At the transition-state theory on r2SCAN+rVV10 level, the reaction Ru(dmbd)(CO)2* + H2 → Ru(dmbd)(CO)2(H2) (which leaves the surface) on amorphous HfO2 with 6.7 OH sites per square nanometer on which Ru(dmbd)(CO)3 has released CO to leave adsorbed Ru(dmbd)(CO)2 (in-plane cell area 1.19 nm², pressure of the gas 10 Pa) (remark: not checked against measurements; one patch of a glass that a learned potential made; the precursor's own reaction is doubtful) shows an Arrhenius parameter Ea for the rate constant from the adsorbed state at 250 °C of 0.76 eV, a log10 of the attempt frequency for reaction from the adsorbed state in s⁻¹ at 250 °C of 12.8, a log10(k/s⁻¹) from the adsorbed state at 250 °C of 5.5, a log10 of the reverse rate constant in s⁻¹ at 250 °C of 8.4, an Ea,des of the gaseous product at 250 °C (Arrhenius) of 0.75 eV and a log10 of the frequency factor for desorption of the gaseous product in s⁻¹ at 250 °C of 17.8.